formula; case; functional; remark; result
dimerized Si(100) (2×1) with a single H chemisorbed on every dimer atom; one impact of a neutral 15 eV Ar atom, incident along the normal, on a line that passes 1.92 Å from Si 1.2 Å below the top and 0.14 Å from Si 2.5 Å below the top, slab at 0 K, depths below the host's highest atom, negative above it; r²SCAN molecular dynamics; one trajectory, not a mean; "shortest projectile–atom distance in the 1.3 fs snapshot 3.03 angstrom; shortest projectile–atom distance in the 8.9 fs snapshot 2.81 angstrom; shortest projectile–atom distance in the 16.6 fs snapshot 2.77 angstrom; shortest projectile–atom distance in the 24.3 fs snapshot 2.79 angstrom; shortest projectile–atom distance in the 32.4 fs snapshot 2.40 angstrom; shortest projectile–atom distance in the 41.7 fs snapshot 2.04 angstrom"
rearranged a-Si3N4 + F + NH system; one impact of a neutral 25 eV Br atom, incident along the normal, aimed at a point 0.1 Å from the highest Si atom, on a line that passes 0.69 Å from F 0.6 Å above the top and 0.10 Å from Si 0.8 Å below the top, slab at 0 K, depths below the host's highest atom, negative above it; r²SCAN molecular dynamics; "one trajectory, not a mean; a learned potential made the glass"; "shortest projectile–atom distance in the 46.8 fs snapshot 2.07 angstrom; shortest projectile–atom distance in the 62.8 fs snapshot 1.95 angstrom; shortest projectile–atom distance in the 103.3 fs snapshot 1.73 angstrom; shortest projectile–atom distance in the 144.4 fs snapshot 1.84 angstrom; shortest projectile–atom distance in the 185.3 fs snapshot 1.89 angstrom; shortest projectile–atom distance in the 225.3 fs snapshot 1.89 angstrom"